According to GGA-PBE, trigonal Co9NbTa2 (P-3m1) ((10-10)-plane biaxial strain: +2%) (remark: doubtful) has an energy relative to the unstrained cell of 13.39 meV/atom. According to PET-OMat-S (machine-learned potential), tetragonal ordered Hf0.5Ti0.5C (P4/mmm) has a lowest optical phonon at the zone centre (negative if imaginary) of 213.4 cm⁻¹.